Q: What does r²SCAN+rVV10 give for a T-phase (P42/nmc) Hf0.5Zr0.5O2 (001) film with 6 layers of metal ions and vacuum on both sides (indexing cell: 3.6 × 3.6 × 5.2 Å, cation order: alternating Hf/Zr planes, H2O coverage: 2 per 26 Å² cell on each face) (remark: not checked against measurements; the bare film is only metastable; it may have no barrier to the lower form; sensitive to the arrangement of H; only metastable)?
A: The ionisation potential shift relative to the clean slab (measured from the bulk valence band maximum, averaged over the two faces) is -1.62 eV.